First-principles data

Mg₆SSe₄Te (P3m1, no. 156)
functional: PET-OMat-S (machine-learned potential)
elastic tensor component C44: 12.64 GPa
Poisson's ratio (Voigt–Reuss–Hill average): 0.342
polycrystalline longitudinal sound velocity: 4.502 km s⁻¹
polycrystalline shear wave velocity: 2.205 km s⁻¹
Debye characteristic temperature from elastic data: 244.4 K